DFT results

* hexagonal InGeSb (space group P6₃mc): r2SCAN density 6.466 g/cc, average nearest-neighbor distance 2.859 Å, unit-cell edge length a 4.090 Å, length of lattice vector c 10.96 Å, ⟨dNN⟩ (Ge site, 6-fold coordination) 2.896 Å
* orthorhombic CaPd₆Bi (space group Cmmm), Cmmm order: r2SCAN density 10.80 g/cc, average nearest-neighbor distance 2.856 Å, unit-cell edge length a 5.782 Å, b 17.42 Å, length of lattice vector c 8.128 Å
* monoclinic Cu₂Ni₂TeO₆ (space group C2/m): PBEsol density 6.422 g/cc, average nearest-neighbor distance 2.021 Å, unit-cell edge length a 5.394 Å, b 8.809 Å, length of lattice vector c 5.370 Å, angle between the a and c axes of the conventional cell 108.4 °
* trigonal Ge₂SnS₃ (space group P3̄m1): PBEsol density 4.863 g/cc, average nearest-neighbor distance 2.713 Å, unit-cell edge length a 3.859 Å, length of lattice vector c 9.536 Å, ⟨dNN⟩ (Ge site, 6-fold coordination) 2.687 Å